{"formula": "Cs2SrTa2O7", "sg": "R-3m", "xc": "r²SCAN", "mean atomic volume [Å³ per atom]": 24.8}
{"formula": "Nb6PtAl", "sg": "Pm-3", "xc": "r²SCAN", "volumetric mass density [g/cm^3]": 9.34, "cohesive energy E_c [eV per atom]": 6.34, "density of states at the Fermi level [per eV per atom]": 1.33}
{"formula": "Ni5Be3Si4", "sg": "R3m", "xc": "r²SCAN", "enthalpy of formation [eV per atom]": -0.46}
{"formula": "Zr2N", "sg": "P42/mnm", "xc": "r²SCAN", "volumetric mass density [g/cm^3]": 6.75, "decomposition energy (negative if stable) [meV atom⁻¹]": -35, "density of states at the Fermi level [per eV per atom]": 0.43}